Computed values

interstitial hydrogen in amorphous indium gallium zinc oxide (In:Ga:Zn = 5:1:6)
functional: DD-PBE0
remark: a learned potential made the glass; not checked against measurements; some of its traps are shallow in r2SCAN, and may ionise in a larger cell
site-to-site standard deviation of the +1/-1 thermodynamic transition level: 0.21 eV
σ of ε(+1/-1) over sites, after any downhill hop at each charge: 0.19 eV

N_O in low-density a-InGaZnO4 (4.75 g/cm³)
functional: HSE
remark: a learned potential made the glass; not checked against measurements, and a related check on crystals missed; a single hole may be bound too weakly
site-to-site standard deviation of the +1/0 thermodynamic transition level: 0.43 eV
site-to-site standard deviation of the 0/-1 thermodynamic transition level: 0.28 eV
SD over sites of the (+1/0) CTL above the VBM: 0.45 eV
SD over sites of the (0/-1) CTL above the VBM: 0.35 eV

interstitial H in amorphous In-Ga-Zn oxide (In:Ga:Zn = 1:3:2)
functional: HISS
remark: a learned potential made the glass; not checked against measurements; some of its traps are shallow in r2SCAN, and may ionise in a larger cell
site-to-site standard deviation of the +1/-1 thermodynamic transition level: 0.17 eV
σ of ε(+1/-1) over sites, after any downhill hop at each charge: 0.17 eV

H interstitial in amorphous Ga2O3
functional: r²SCAN
remark: a learned potential made the glass; not checked against measurements; the RPA puts such levels lower in energy
site-to-site standard deviation of the +1/-1 thermodynamic transition level: 0.18 eV
σ of ε(+1/-1) over sites, after any downhill hop at each charge: 0.17 eV
standard deviation σ of the site-resolved (+1/-1) charge-state transition levels (hydride centers only at charge -1): 0.21 eV

V_O containing one H in amorphous In_2Ga_1Zn_3O_x
functional: HISS
remark: a learned potential made the glass; not checked against measurements; leaves out sites that trap nothing; some of its traps are shallow in r2SCAN, and may ionise in a larger cell
site-to-site standard deviation of the +1/-1 thermodynamic transition level: 0.28 eV
σ of ε(+1/-1) over sites, after any downhill hop at each charge: 0.32 eV

V_O containing one H in amorphous In_5Ga_1Zn_3O_x
functional: r²SCAN
remark: a learned potential made the glass; not checked against measurements; the RPA puts such levels lower in energy; leaves out sites that trap nothing; some of its traps are shallow in r2SCAN, and may ionise in a larger cell
site-to-site standard deviation of the +1/-1 thermodynamic transition level: 0.23 eV
σ of ε(+1/-1) over sites, after any downhill hop at each charge: 0.28 eV

V_O in a-In-Ga-Zn-O (In:Ga:Zn = 2:1:1)
functional: DD-PBE0
remark: a learned potential made the glass; not checked against measurements; some of its traps are shallow in r2SCAN, and may ionise in a larger cell
site-to-site standard deviation of the +2/0 thermodynamic transition level: 0.35 eV
σ of ε(+2/0) over sites, after any downhill hop at each charge: 0.32 eV
site-to-site standard deviation of the ε(+2/0) charge-transition level, both charge states at the same site: 0.31 eV

F occupying the oxygen site in amorphous 3:1:1 In-Ga-Zn oxide
functional: HISS
remark: a learned potential made the glass; not checked against measurements; some sites trap no further electrons; some of its traps are shallow in r2SCAN, and may ionise in a larger cell
site-to-site standard deviation of the +1/-1 thermodynamic transition level: 0.30 eV

interstitial H in amorphous In-Zn-O with an In/Zn atomic ratio of 1/2
functional: HSE
remark: a learned potential made the glass; not checked against measurements; the RPA puts such levels lower in energy; some of its traps are shallow in r2SCAN, and may ionise in a larger cell
site-to-site standard deviation of the +1/-1 thermodynamic transition level: 0.22 eV
σ of ε(+1/-1) over sites, after any downhill hop at each charge: 0.21 eV
standard deviation σ of the site-resolved (+1/-1) charge-state transition levels (hydride centers only at charge -1): 0.19 eV

an O vacancy holding two H in amorphous In-Zn oxide (In:Zn = 2:1)
functional: r²SCAN
remark: a learned potential made the glass; not checked against measurements; the RPA puts such levels lower in energy
site-to-site standard deviation of the +2/0 thermodynamic transition level: 0.10 eV
σ of ε(+2/0) over sites, after any downhill hop at each charge: 0.14 eV

N occupying the oxygen site in amorphous 2:1:2 In-Ga-Zn oxide
functional: HISS
remark: a learned potential made the glass; not checked against measurements, and a related check on crystals missed; a single hole may be bound too weakly
site-to-site standard deviation of the +1/0 thermodynamic transition level: 0.51 eV
site-to-site standard deviation of the 0/-1 thermodynamic transition level: 0.43 eV
SD over sites of the (+1/0) CTL above the VBM: 0.52 eV
SD over sites of the (0/-1) CTL above the VBM: 0.45 eV

F occupying the oxygen site in amorphous 1:3:6 In-Ga-Zn oxide
functional: DD-PBE0
remark: a learned potential made the glass; not checked against measurements; some of its traps are shallow in r2SCAN, and may ionise in a larger cell
site-to-site standard deviation of the +1/-1 thermodynamic transition level: 0.17 eV

interstitial O in amorphous In-Zn-O with an In/Zn atomic ratio of 1/3
functional: r²SCAN
remark: a learned potential made the glass; not checked against measurements, and a related check on crystals missed
site-to-site standard deviation of the 0/-2 thermodynamic transition level: 0.15 eV
SD over sites of the (0/-2) CTL above the VBM: 0.17 eV

N-for-O substitution in amorphous In-Ga oxide with 1 In to every 1 Ga
functional: HSE06 (relaxed in HSE06)
remark: a learned potential made the glass; not checked against measurements, and a related check on crystals missed
site-to-site standard deviation of the +1/-1 thermodynamic transition level: 0.36 eV
site-to-site standard deviation of the +1/0 thermodynamic transition level: 0.56 eV
site-to-site standard deviation of the 0/-1 thermodynamic transition level: 0.35 eV
SD over sites of the (+1/-1) CTL above the VBM: 0.36 eV
SD over sites of the (+1/0) CTL above the VBM: 0.58 eV
SD over sites of the (0/-1) CTL above the VBM: 0.32 eV

V_O+2H complex in a-InGaO (In:Ga = 1:5)
functional: HSE06 (relaxed in HSE06)
remark: a learned potential made the glass; not checked against measurements; the RPA puts such levels lower in energy
site-to-site standard deviation of the +2/0 thermodynamic transition level: 0.25 eV
σ of ε(+2/0) over sites, after any downhill hop at each charge: 0.27 eV

F on O's site in amorphous In-Ga-Zn oxide (In:Ga:Zn = 1:4:1)
functional: DD-PBE0
remark: a learned potential made the glass; not checked against measurements; some of its traps are shallow in r2SCAN, and may ionise in a larger cell
site-to-site standard deviation of the +1/-1 thermodynamic transition level: 0.22 eV